Simulation summary

Electrons in ZrGeTe in P4/nmm was studied in HSE06 + spin-orbit coupling, where its Seebeck coefficient at 900 K (doping 1e+18 per cm³) equals 2 μV/K, its Seebeck coefficient at 900 K (doping 1e+19 per cm³) equals 2 μV/K and its Seebeck coefficient at 900 K (doping 1e+20 per cm³) equals 2 μV/K.
Negative charge carriers (e⁻) in low-temperature Ru2Ge3 was studied in HSE, where its Seebeck coefficient at 900 K (doping 1e+19 per cm³) equals -556 μV/K, its Seebeck coefficient at 900 K (doping 1e+20 per cm³) equals -388 μV/K and its Seebeck coefficient at 900 K (doping 1e+21 per cm³) equals -197 μV/K.
Free holes in orthorhombic Ba1 Bi2 Ca1 Mg1 in Cmc21 was studied in r²SCAN + spin-orbit coupling (remark: The undoped crystal's own electrons and holes change the coefficient by 10 μV/K or more up to 10¹⁸ per cm³ at 300 K, up to 10¹⁹ at 600 K and up to 10²⁰ at 900 K, and the second set's often at heavier doping and lower temperature too. Those values, of which some even have their sign reversed, hang on the gap, and on giving electrons and holes the same relaxation time. r2SCAN usually makes a gap too narrow. HSE06 gives these bands a gap of 0.11 eV), where its Seebeck coefficient at 900 K (doping 1e+18 per cm³) equals -6 μV/K.
Within HSE06 + spin-orbit coupling, negative charge carriers (e⁻) in tetragonal Au1 Cu2 S4 Sb1 in I-42m is found to have a Seebeck coefficient at 900 K (doping 1e+18 per cm³) of -119 μV/K, a Seebeck coefficient at 900 K (doping 1e+19 per cm³) of -208 μV/K and a Seebeck coefficient at 900 K (doping 1e+20 per cm³) of -164 μV/K.
Within r²SCAN + spin-orbit coupling, free holes in mullite-type Bi2Ga4O9 is found to have a Seebeck coefficient at 900 K (doping 1e+18 per cm³) of 854 μV/K, a Seebeck coefficient at 900 K (doping 1e+19 per cm³) of 655 μV/K and a Seebeck coefficient at 900 K (doping 1e+21 per cm³) of 257 μV/K.
Within HSE06 + spin-orbit coupling, free holes in trigonal Mg5 Sb4 Sr1 in P-3m1 is found to have a Seebeck coefficient at 900 K (doping 1e+18 per cm³) of 99 μV/K.
Negative charge carriers (e⁻) in tetragonal Hf1 Si1 Te1 in P4/nmm was studied in HSE06 + spin-orbit coupling, where its Seebeck coefficient at 900 K (doping 1e+21 per cm³) equals 0 μV/K.
Free holes in trigonal Ba3 Bi2 Ca1 O9 in P-3m1 was studied in HSE06 + spin-orbit coupling, where its Seebeck coefficient at 900 K (doping 1e+18 per cm³) equals 846 μV/K, its Seebeck coefficient at 900 K (doping 1e+19 per cm³) equals 668 μV/K, its Seebeck coefficient at 900 K (doping 1e+20 per cm³) equals 470 μV/K and its Seebeck coefficient at 900 K (doping 1e+21 per cm³) equals 273 μV/K.
Within r²SCAN + spin-orbit coupling, electrons in Ba3LaScS6 in R-3c is found to have a Seebeck coefficient at 900 K (doping 1e+21 per cm³) of -127 μV/K.
Electrons in Cs3BAs2 in C2/c was studied in HSE06 + spin-orbit coupling, where its Seebeck coefficient at 900 K (doping 1e+21 per cm³) equals -103 μV/K.
Within r²SCAN + spin-orbit coupling, free holes in trigonal La1 Nb7 O19 in P321 is found to have a Seebeck coefficient at 900 K (doping 1e+18 per cm³) of 718 μV/K, a Seebeck coefficient at 900 K (doping 1e+19 per cm³) of 520 μV/K, a Seebeck coefficient at 900 K (doping 1e+20 per cm³) of 323 μV/K and a Seebeck coefficient at 900 K (doping 1e+21 per cm³) of 145 μV/K.
Within HSE06 + spin-orbit coupling, electrons in ZnGeAs2 in P-4m2 is found to have a Seebeck coefficient at 900 K (doping 1e+18 per cm³) of -80 μV/K, a Seebeck coefficient at 900 K (doping 1e+19 per cm³) of -125 μV/K and a Seebeck coefficient at 900 K (doping 1e+20 per cm³) of -115 μV/K.
Within r²SCAN + spin-orbit coupling, free holes in monoclinic Ba3 Mg2 Sb4 in C2/m (remark: The undoped crystal's own electrons and holes change the coefficient by 10 μV/K or more up to 10²⁰ per cm³ at 300 K, up to 10²⁰ at 600 K and up to 10²⁰ at 900 K, and the second set's often at heavier doping and lower temperature too. Those values, of which some even have their sign reversed, hang on the overlap, and on giving electrons and holes the same relaxation time. r2SCAN can close a real gap. HSE06 gives these bands no gap) is found to have a Seebeck coefficient at 900 K (doping 1e+20 per cm³) of -4 μV/K.
Negative charge carriers (e⁻) in tetragonal Cl2 Cs2 N2 O6 Pb1 in I41/amd was studied in HSE06 + spin-orbit coupling, where its Seebeck coefficient at 900 K (doping 1e+18 per cm³) equals -586 μV/K, its Seebeck coefficient at 900 K (doping 1e+19 per cm³) equals -387 μV/K, its Seebeck coefficient at 900 K (doping 1e+20 per cm³) equals -189 μV/K and its Seebeck coefficient at 900 K (doping 1e+21 per cm³) equals -44 μV/K.
Negative charge carriers (e⁻) in tetragonal O1 Pt1 in P42/mmc was studied in HSE06 + spin-orbit coupling, where its Seebeck coefficient at 900 K (doping 1e+18 per cm³) equals -456 μV/K, its Seebeck coefficient at 900 K (doping 1e+19 per cm³) equals -569 μV/K, its Seebeck coefficient at 900 K (doping 1e+20 per cm³) equals -376 μV/K and its Seebeck coefficient at 900 K (doping 1e+21 per cm³) equals -186 μV/K.
Free holes in hexagonal Cu3 O19 Ta7 in P63/m was studied in HSE, where its Seebeck coefficient at 900 K (doping 1e+18 per cm³) equals 786 μV/K, its Seebeck coefficient at 900 K (doping 1e+19 per cm³) equals 587 μV/K, its Seebeck coefficient at 900 K (doping 1e+20 per cm³) equals 389 μV/K and its Seebeck coefficient at 900 K (doping 1e+21 per cm³) equals 192 μV/K.